First-principles data

## CF₃COOH on the bare p(2×2)-reconstructed Si(100) surface with buckled dimers, coverage 0.85 per nm², intact
r²SCAN+rVV10 results
remark: at best metastable, as a reacted form is lower in r2SCAN+rVV10
surface distortion energy: 0.33 eV
deformation energy of the adsorbate: 3.23 eV
adsorbate-surface interaction energy relative to the deformed fragments: -5.60 eV
dispersion component of the adsorption energy from the nonlocal correlation functional: -0.26 eV

## BuPO3H2 adsorbed on amorphous HfO2 with 6.7 OH per nm², coverage 0.42 per nm², intact
r²SCAN+rVV10 results
remark: one small patch, and a learned potential made the glass; at best metastable, as a reacted form is lower in r2SCAN+rVV10
surface distortion energy: 0.84 eV
deformation energy of the adsorbate: 0.57 eV
adsorbate-surface interaction energy relative to the deformed fragments: -3.46 eV
dispersion component of the adsorption energy from the nonlocal correlation functional: -0.44 eV

## 1,2,4-triazole adsorbed on TiN(111), with a full layer of O in the places of the next N, coverage 1.08 per nm², intact
r²SCAN+rVV10 results
remark: an idealized termination; a bond of the surface opens
surface distortion energy: 1.41 eV
deformation energy of the adsorbate: 0.06 eV
adsorbate-surface interaction energy relative to the deformed fragments: -2.26 eV
dispersion component of the adsorption energy from the nonlocal correlation functional: -0.15 eV

## TiCl4 adsorbed on GaN(0001), with OH on three in four of the top Ga atoms and H2O on the rest, coverage 0.95 per nm², intact
r²SCAN+rVV10 results
remark: partly dissociated, with a bond stretched by over 18%; the slab has an unscreened polarization field; the surface is metastable, as it has a lower form; a bond of the surface opens
surface distortion energy: 6.01 eV
deformation energy of the adsorbate: 3.32 eV
adsorbate-surface interaction energy relative to the deformed fragments: -10.84 eV
dispersion component of the adsorption energy from the nonlocal correlation functional: -0.63 eV
ΔZPVE upon adsorption: 0.03 eV
highest harmonic ν̃ of the adsorbate: 780 cm^-1

## TaCl₅ adsorbed on θ-TaN(0001) whose next N layer is fully replaced by NH, coverage 1.12 per nm², intact
r²SCAN+rVV10 results
remark: an idealized termination
surface distortion energy: 0.02 eV
deformation energy of the adsorbate: 0.12 eV
adsorbate-surface interaction energy relative to the deformed fragments: -0.97 eV
dispersion component of the adsorption energy from the nonlocal correlation functional: -0.50 eV
ΔZPVE upon adsorption: 0.00 eV
highest harmonic ν̃ of the adsorbate: 424 cm^-1

## SiH₂Cl₂ adsorbed on the fluorinated α-Al₂O₃(0001) surface with a bridging F density of 15.3 nm⁻², coverage 0.73 per nm², intact
r²SCAN+rVV10 results
surface distortion energy: 0.00 eV
deformation energy of the adsorbate: 0.00 eV
adsorbate-surface interaction energy relative to the deformed fragments: -0.27 eV
dispersion component of the adsorption energy from the nonlocal correlation functional: -0.21 eV
ΔZPVE upon adsorption: 0.01 eV
highest harmonic ν̃ of the adsorbate: 2283 cm^-1

## F₂ on an isolated monolayer of MoS₂, coverage 0.72 per nm², intact
r²SCAN+rVV10 results
remark: at best metastable, as a reacted form is lower in r2SCAN+rVV10
surface distortion energy: 0.00 eV
deformation energy of the adsorbate: 0.00 eV
adsorbate-surface interaction energy relative to the deformed fragments: -0.12 eV
dispersion component of the adsorption energy from the nonlocal correlation functional: -0.08 eV
ΔZPVE upon adsorption: 0.01 eV
highest harmonic ν̃ of the adsorbate: 999 cm^-1

## SiMe3(NMe2) adsorbed on amorphous Si2N2O with 1.7 NH2, 3.4 OH and 3.4 NH per nm², coverage 0.85 per nm², intact
r²SCAN+rVV10 results
remark: one small patch, and a learned potential made the glass; the surface is metastable, as it has a lower form
surface distortion energy: 0.15 eV
deformation energy of the adsorbate: 0.03 eV
adsorbate-surface interaction energy relative to the deformed fragments: -0.98 eV
dispersion component of the adsorption energy from the nonlocal correlation functional: -0.41 eV

## N₂ adsorbate on the (101) surface of α-cristobalite SiO₂ bearing 2.4 Me3SiO– and 2.4 OH groups per nm², coverage 0.61 per nm², intact
r²SCAN+rVV10 results
remark: one of several forms of this termination
surface distortion energy: 0.02 eV
deformation energy of the adsorbate: 0.00 eV
adsorbate-surface interaction energy relative to the deformed fragments: -0.23 eV
dispersion component of the adsorption energy from the nonlocal correlation functional: -0.13 eV
ΔZPVE upon adsorption: 0.03 eV
highest harmonic ν̃ of the adsorbate: 2430 cm^-1

## hydrogen adatom on a clean copper (100) surface, coverage 0.99 per nm²
r²SCAN+rVV10 results
surface distortion energy: 0.03 eV
adsorbate-surface interaction energy relative to the deformed fragments: -2.68 eV
dispersion component of the adsorption energy from the nonlocal correlation functional: -0.04 eV
ΔZPVE upon adsorption: 0.11 eV
highest harmonic ν̃ of the adsorbate: 734 cm^-1

## Hf(NEtMe)4 adsorbed on bare β-Ga2O3(010), coverage 0.49 per nm², intact
r²SCAN+rVV10 results
remark: partly dissociated, with a bond stretched by over 18%; the surface is metastable, as it has a lower form; a bond of the surface opens
surface distortion energy: 2.85 eV
deformation energy of the adsorbate: 4.78 eV
adsorbate-surface interaction energy relative to the deformed fragments: -12.90 eV
dispersion component of the adsorption energy from the nonlocal correlation functional: -1.27 eV

## tBuOH adsorbed on bare anatase TiO2(101), coverage 0.86 per nm², intact
r²SCAN+rVV10 results
surface distortion energy: 0.24 eV
deformation energy of the adsorbate: 0.05 eV
adsorbate-surface interaction energy relative to the deformed fragments: -1.58 eV
dispersion component of the adsorption energy from the nonlocal correlation functional: -0.34 eV

## acetic acid adsorbed on diamond(100)-(2×1), with one H on each dimer atom, coverage 0.99 per nm², intact
r²SCAN+rVV10 results
surface distortion energy: 0.00 eV
deformation energy of the adsorbate: 0.00 eV
adsorbate-surface interaction energy relative to the deformed fragments: -0.31 eV
dispersion component of the adsorption energy from the nonlocal correlation functional: -0.21 eV

## SiCl₂ on the bare CoSi₂(111) surface, terminated by a complete Si-Co-Si trilayer, coverage 0.91 per nm², intact
r²SCAN+rVV10 results
surface distortion energy: 0.16 eV
deformation energy of the adsorbate: 0.01 eV
adsorbate-surface interaction energy relative to the deformed fragments: -3.07 eV
dispersion component of the adsorption energy from the nonlocal correlation functional: -0.32 eV
ΔZPVE upon adsorption: 0.05 eV
highest harmonic ν̃ of the adsorbate: 563 cm^-1

## BuPO3H2 adsorbed on bare α-MoO3(010), coverage 0.77 per nm², intact
r²SCAN+rVV10 results
surface distortion energy: 1.21 eV
deformation energy of the adsorbate: 0.30 eV
adsorbate-surface interaction energy relative to the deformed fragments: -2.54 eV
dispersion component of the adsorption energy from the nonlocal correlation functional: -0.52 eV

## CF₄ precursor or reactant on a fluorinated hexagonal wurtzite ZnO(101̄0) surface with 11.9 fluorine atoms per nm², coverage 0.75 per nm², intact
r²SCAN+rVV10 results
remark: the surface is metastable, as it has a lower form
surface distortion energy: 0.01 eV
deformation energy of the adsorbate: 0.01 eV
adsorbate-surface interaction energy relative to the deformed fragments: -0.35 eV
dispersion component of the adsorption energy from the nonlocal correlation functional: -0.19 eV
ΔZPVE upon adsorption: 0.02 eV
highest harmonic ν̃ of the adsorbate: 1254 cm^-1

## Si(OEt)4 adsorbed on bare amorphous InGaZnO4, coverage 0.86 per nm², intact
r²SCAN+rVV10 results
remark: one small patch, and a learned potential made the glass; at best metastable, as a reacted form is lower in r2SCAN+rVV10
surface distortion energy: 1.50 eV
deformation energy of the adsorbate: 3.93 eV
adsorbate-surface interaction energy relative to the deformed fragments: -7.92 eV
dispersion component of the adsorption energy from the nonlocal correlation functional: -0.77 eV

## WF6 adsorbed on Mo(110), with half a layer of O in threefold hollows (2×1), coverage 0.89 per nm², intact
r²SCAN+rVV10 results
surface distortion energy: 0.50 eV
deformation energy of the adsorbate: 2.98 eV
adsorbate-surface interaction energy relative to the deformed fragments: -4.35 eV
dispersion component of the adsorption energy from the nonlocal correlation functional: -0.51 eV

## Mo(CO)₆ on unpassivated, bare W(110), coverage 0.88 per nm², intact
r²SCAN+rVV10 results
remark: at best metastable, as a reacted form is lower in r2SCAN+rVV10
surface distortion energy: 0.77 eV
deformation energy of the adsorbate: 6.33 eV
adsorbate-surface interaction energy relative to the deformed fragments: -12.25 eV
dispersion component of the adsorption energy from the nonlocal correlation functional: -1.08 eV

## SiHCl₃ on Cl-terminated Si₀.₅Ge₀.₅(100)-(2×1), with one Cl per dimer atom, coverage 0.82 per nm², intact
r²SCAN+rVV10 results
remark: one random arrangement of the alloy
surface distortion energy: 0.00 eV
deformation energy of the adsorbate: 0.00 eV
adsorbate-surface interaction energy relative to the deformed fragments: -0.27 eV
dispersion component of the adsorption energy from the nonlocal correlation functional: -0.21 eV
ΔZPVE upon adsorption: 0.01 eV
highest harmonic ν̃ of the adsorbate: 2326 cm^-1

## HF adsorbed on H-terminated Ge(111), with one H on each top Ge atom, coverage 0.80 per nm², intact
r²SCAN+rVV10 results
surface distortion energy: 0.02 eV
deformation energy of the adsorbate: 0.01 eV
adsorbate-surface interaction energy relative to the deformed fragments: -0.19 eV
dispersion component of the adsorption energy from the nonlocal correlation functional: -0.06 eV
ΔZPVE upon adsorption: 0.04 eV
highest harmonic ν̃ of the adsorbate: 3766 cm^-1